DFT results

Within HISS, F(S) in trigonal niobium monosulfide in P3m1, trigonal (sublattice concentration 1/18) is found to have an electronic density of states near the Fermi level (within about 0.4 eV) of 0.479 states/eV per atom.
Within r²SCAN, tetragonal Ti5ZnGa2 (100) in I4/mmm, tetragonal (9.9 Å thick) is found to have a calculated bandgap energy of 0.00 eV.
Within DFT-LDA, Te(Al) in Rh2O3(II)-type alumina (sublattice concentration 1/16) is found to have a calculated largest Eg near the Fermi energy of 2.623 eV and a calculated gap between the highest occupied and lowest unoccupied levels of 0.311 eV. When undoped Al2O3 (phase not stated) is measured, the band gap is 8.8 eV (direct).
orthorhombic Ta5WMo6 (001) in Immm, orthorhombic (20.3 Å thick) was studied in EAM (force field), where its specific surface energy equals 2.17 J/m2.
orthorhombic LaAt3 in Cmcm, orthorhombic was studied in PET-MAD-S 1.6+D3(BJ) (machine-learned potential), where its cell volume per atom equals 41.4 Å³ per atom.
Within SCAN0, tetragonal Cs2Sr2AsBi in P4mm, tetragonal is found to have a calculated largest Eg near the Fermi energy of 2.350 eV and a calculated gap between the highest occupied and lowest unoccupied levels of 2.350 eV.
V(Mg)× (next to 1 Bi, 1 In and 10 Mg) in hexagonal Mg14InBi in P-6m2, hexagonal (48-atom simulation cell) was studied in v2-sregTM (remark: doubtful), where its electronic density of states near the Fermi level (within about 0.4 eV) equals 0.413 states/eV per atom.
Within HSE12, Ta5WAu2 in P-4m2 is found to have an electronic density of states near the Fermi level (within about 0.4 eV) of 0.775 states/eV per atom.
tetragonal tungsten monoboride was studied in SG4, where its electronic density of states near the Fermi level (within about 0.2 eV) equals 0.308 states/eV per atom.
rhombohedral NbPo2H in R3m, rhombohedral was studied in rev-vdW-DF2, where its me* equals 0.46 m_0.
Within r²SCAN, Bi(Se) in tetragonal BeAg2GeSe4 in I-4, tetragonal (sublattice concentration 1/16) is found to have a net spin magnetic moment per cell of 1 μ_B and a maximum local spin moment of 0.209 μ_B.
Within EAM (force field), tetragonal WPtAu (100) in P4/nmm, tetragonal (9.7 Å thick) is found to have a specific surface energy of 2.07 J/m2.
Within HSE, a two-dimensional (2D) nanosheet of trigonal MnPd2O6 in P-31m, trigonal (2L) is found to have an E_vac − E_VBM of 9.03 eV.
Within GGA-PBEsol, tetragonal Ta2WMn (110) in P4/mmm, tetragonal (4.4 Å thick) is found to have a specific surface energy of 3.06 J/m2.
Within HSE03+SOC, Na(Ca) in cubic Ca3AlO in Pm-3m, cubic (sublattice concentration 1/24) is found to have an electronic density of states near the Fermi level (within about 0.4 eV) of 0.452 states/eV per atom.
The (11-20) surface of IrCo3Ni2 in P3m1 (7.7 Å film) was studied in HSE, where its workfunction equals 4.27 eV.
Within r²SCAN, a (11-20) film of CaPtAl2 (about 9 Å thick (on the ordered crystal's own axes), with Ga for the outermost Al) is found to have an electronic density of states near the Fermi level (within about 0.2 eV) of 0.431 states/eV per atom.
Within BEEF-vdW, a neutral Mn-on-Rh antisite (next to 6 Ga and 2 Mn) in MnRh3Ga2 in P-3m1 (36-atom cell, from the pure elements) (remark: doubtful: it includes the strain energy of another functional's geometry) is found to have a formation energy of 1.29 eV.
Within HISS+SOC, orthorhombic SrMg2O3 (010) in Immm, orthorhombic (4.1 Å thick) is found to have an E_vac − E_VBM of 6.39 eV.
Within r²SCAN, Pb(Al) in tetragonal AgZn2AlO4 in I-42m, tetragonal (sublattice concentration 1/4) is found to have an energy of substitution of 6.70 eV.
V(In)× (site 1 of 3) in monoclinic In5GaSb6 in P2, monoclinic (supercell size: 24 atoms, reference: pure elements) was studied in r²SCAN, where its formation energy equals 2.78 eV.
Within r²SCAN, rhombohedral Rb2LiVCl6 in R-3m, rhombohedral (remark: doubtful) is found to have an electronic density of states near the Fermi level (within about 0.4 eV) of 0.200 states/eV per atom.
Within r2SCAN+rVV10, V(Se)× in orthorhombic Cs2Mn3Se4 in Ibam, orthorhombic (36-atom simulation cell) (remark: not the ground state) is found to have a calculated largest Eg near the Fermi energy of 0.904 eV and a calculated gap between the highest occupied and lowest unoccupied levels of 0.904 eV.
Within N12-SX, a two-dimensional (2D) nanosheet of orthorhombic TaPtSe5 in Cmcm, orthorhombic (thickness 1 layer) is found to have a workfunction of 5.51 eV.